DFT results

- ordered Ge0.2Si0.8C [#160]: GFN1-xTB (tight binding) (remark: doubtful: it relaxed to a cell whose proportions differ from the given one's by over 8%) V/N 12 Å³ per atom
- In2PCl [#187]: rev-vdW-DF2 V/N 35 Å³ per atom